First-principles data

Q: What does PET-OMat-S (machine-learned potential) give for Fe<sub>5</sub>Pd (P-3m1, trigonal)?
A: The cell volume per atom is 12.3 Å3/atom.